Calculated properties

| Compound | Space group | Functional | Remark | E_f [eV per atom] |
|---|---|---|---|---|
| CaSr4Ba | #38 | hybrid DFT (HSE06) | - | 0.0 |
| Cd2Li2RbCsTe4 | #21 | DFT-PBEsol | - | -0.9 |
| TaTi2O6 | P42/mnm | r2SCAN+D3(BJ)-ATM | - | -3.2 |
| Ca5Zn4Ga | P4/mmm | r2SCAN+SOC | doubtful: it includes the strain energy of another functional's geometry | -0.3 |
| CuCr3TiTe8 | #160 | SevenNet-l3i5 (machine-learned potential) | - | -0.3 |
| CrNb2TaN2 | #129 | DFT-PBEsol | - | -0.9 |
| ordered CdS0.5Te0.5 | #31 | BLYP+D3 | doubtful: it includes the strain energy of another functional's geometry | -0.6 |
| PtSn2S6 | #12 | GAM | doubtful: it includes the strain energy of another functional's geometry | -0.2 |
| Heusler InCu2Y | #225 | DFT (LDA) | doubtful: it includes the strain energy of another functional's geometry | -0.3 |
| HfMoN2 | Pnma | optPBE-vdW | doubtful: it includes the strain energy of another functional's geometry | -1.2 |
| FeRbS2 | #15 | DFT-PBEsol | - | -0.8 |
| PtCu6 | R-3 | hybrid DFT (HSE06) | doubtful: it includes the strain energy of another functional's geometry | -0.1 |
| Ti2CAs | #194 | OFR2 | - | -1.0 |
| TlLaI | #164 | rVV10 | - | -1.1 |
| Ru8OsAs6 | #148 | hybrid DFT (HSE06) | doubtful: it includes the strain energy of another functional's geometry | -0.2 |
| ZrPdAs2 | #129 | DFT-PBEsol | - | -0.8 |